compound, symmetry, method, result, observed
olivine-type calcium thiosilicate, -, HSE06 hybrid DFT, ion-clamped dielectric constant 3.95; refr. index 1.99; double refraction 0.067; sub-gap reflectivity R 0.109; electronic polarizability α_e 20.5 Å³ per formula unit, -
FeVO4·H2O, "P-1, No. 2", HSE06 hybrid DFT, ion-clamped dielectric constant 4.06; refr. index 2.01; double refraction 0.093; sub-gap reflectivity R 0.113; electronic polarizability α_e 11.5 Å³ per formula unit, -
BaS2Zn, "Pnma, No. 62", HSE06 hybrid DFT, ion-clamped dielectric constant 4.66; refr. index 2.16; double refraction 0.070; sub-gap reflectivity R 0.135; electronic polarizability α_e 13.5 Å³ per formula unit, -
ε-zinc hydroxide, -, r2SCAN meta-GGA, ion-clamped dielectric constant 2.58; ionic permittivity 2.50; refr. index 1.61; double refraction 0.006; sub-gap reflectivity R 0.054; electronic polarizability α_e 4.31 Å³ per formula unit, "refractive index = 1.578 (wülfingite, at 589 nm, middle principal value)"